{"formula": "Rb2AuCuSe2", "sg": "C2/m", "xc": "BEEF-vdW", "heat of formation [eV atom⁻¹]": -0.78}
{"formula": "ordered ZrS2Br1.5Cl0.5", "sg": "P1", "xc": "SevenNet-l3i5+D3(BJ) (machine-learned potential)", "heat of formation [eV atom⁻¹]": -1.40}
{"formula": "half-Heusler TiIrAs", "xc": "LDA", "heat of formation [eV atom⁻¹]": -0.83}
{"formula": "AgAsF4", "sg": "P4/mmm", "xc": "RPA@r2SCAN", "heat of formation [eV atom⁻¹]": -1.53}
{"formula": "In2Al5As6Sb", "sg": "R3m", "xc": "r²SCAN", "heat of formation [eV atom⁻¹]": -0.48}
{"formula": "TaCoSi", "sg": "Cmcm", "xc": "AM05", "remark": "doubtful: it includes the strain energy of another functional's geometry", "heat of formation [eV atom⁻¹]": -0.74}
{"formula": "ordered NaHgTe0.5Se0.5", "sg": "C2/m", "xc": "r²SCAN", "heat of formation [eV atom⁻¹]": -0.64}
{"formula": "Sc2BN3", "sg": "C2/m", "xc": "r²SCAN", "heat of formation [eV atom⁻¹]": -1.17}
{"formula": "Ce3P4", "sg": "R-3m", "xc": "PBEsol", "heat of formation [eV atom⁻¹]": -1.07}
{"formula": "In3Ga3AlSb7", "sg": "R3m", "xc": "LDA", "remark": "doubtful: it includes the strain energy of another functional's geometry", "heat of formation [eV atom⁻¹]": -0.09}
{"formula": "Ba3Bi2O5Se", "sg": "P4/mmm", "xc": "r²SCAN", "heat of formation [eV atom⁻¹]": -2.03}
{"formula": "Sb2Se5", "sg": "Fdd2", "xc": "MS0", "remark": "doubtful: it includes the strain energy of another functional's geometry", "heat of formation [eV atom⁻¹]": -0.07}
{"formula": "Cs2SnHgI6", "sg": "R-3", "xc": "PBEsol", "heat of formation [eV atom⁻¹]": -1.05}
{"formula": "CdHfO3", "sg": "R-3", "xc": "SevenNet-l3i5 (machine-learned potential)", "heat of formation [eV atom⁻¹]": -2.54}
{"formula": "Ga4GeO4", "sg": "I-4", "xc": "SCAN+rVV10", "heat of formation [eV atom⁻¹]": -1.35}
{"formula": "LaAgSeS", "sg": "P3m1", "xc": "SevenNet-0 (machine-learned potential)", "heat of formation [eV atom⁻¹]": -1.33}